Calculated properties

- InPdF3 (Pm-3m): hybrid DFT (HSE06) cell volume per atom 15.8 Å³/atom
- KCaP (P4/nmm): PET-MAD-S 1.6 (machine-learned potential) cell volume per atom 27.0 Å³/atom
- Ca2Rh3Mg (R-3m): BEEF-vdW cell volume per atom 19.3 Å³/atom
- VWIr2 (Cmmm): rMS-RPBEl cell volume per atom 14.2 Å³/atom
- TiCuAl6 (Fm-3m): hybrid DFT (HSE06) cell volume per atom 15.3 Å³/atom
- WPd3 (P63/mmc): r2SCAN+rVV10 cell volume per atom 14.7 Å³/atom
- W3Ge4 (I4/mmm): DFT (r2SCAN) cell volume per atom 15.1 Å³/atom
- Mg4IrCu (I422), at 5 GPa: PET-OMAD-S (machine-learned potential) cell volume per atom 16.7 Å³/atom
- Ir3Sn2Pb (R32): DFT (PBEsol) cell volume per atom 19.7 Å³/atom
- HfAu2 (P6/mmm): PET-OMat-S (machine-learned potential) cell volume per atom 18.5 Å³/atom
- Zr2AuGa (Pmm2): DFT (r2SCAN) cell volume per atom 19.2 Å³/atom
- PdPt5Ag2 (Immm), -0.8% uniaxial strain along [001]: PET-OMat-S (machine-learned potential) cell volume per atom 15.9 Å³/atom
- BaRh2GeAs (I4mm), +1.5% biaxial strain in the (001) plane: MACE-MPA-0 (machine-learned potential) cell volume per atom 22.3 Å³/atom
- CaYS2 (R-3m): rev-vdW-DF2 cell volume per atom 21.6 Å³/atom
- Zr2GaC (R-3m): DFT (r2SCAN) cell volume per atom 16.9 Å³/atom
- ordered Ta0.25Nb0.75Mo (Pmmm): DFT (PBEsol) cell volume per atom 16.3 Å³/atom